First-principles data

At the RPBE on r2SCAN geometries level, vanadium interstitial migration in tantalum aluminum carbide (Ta2AlC) (P63/mmc) shows a μ(V) at the transition state of 0 μ_B.